Simulation summary

Task: estimate the LDA result for B2 LuMg (Pm-3m).
Answer: density of states within about 0.2 eV of the Fermi level 1.166 states/eV per atom and mean Fermi velocity 3.452 10⁵ m/s

Q: What does PBEsol give for Nb3W (Fm-3m)?
A: The longitudinal speed of sound in a polycrystal is 4.959 km/s, the transverse speed of sound in a polycrystal is 2.047 km/s and the elastic Debye temperature is 268.7 K.